First-principles data

Q: What does r2SCAN+rVV10 give for Fm-3m LiI(110) on Pbam Pb3O4(100)?
A: The work of separation (WoS) is 0.46 J/m², the minimum interfacial distance is 1.88 Å and the dipole potential step across the interface is 0.36 eV.

Q: What does r2SCAN+rVV10 give for hexagonal Zr(0001)/tetragonal Ta3B2(110)?
A: The work of separation (WoS) is 5.08 J/m², the minimum interfacial distance is 2.35 Å and the contact potential difference (CPD) is -0.66 eV.